Simulation summary

Ga4AlAs2Sb3 [Imm2], +2% biaxial strain in the (100) plane
functional: TASK
calculated band gap: 0.61 eV

Ni₄Ge [P1̄, No. 2]
functional: HSE06
calculated band gap: 0.00 eV